the gas-phase dissociation VCl3(NHMe)⁻ → VCl2(NHMe) + Cl⁻ was studied in ωB97M-V//ωB97X-D3(BJ) (remark: not checked against measurements), where its dissociation energy at 0 K equals 2.87 eV.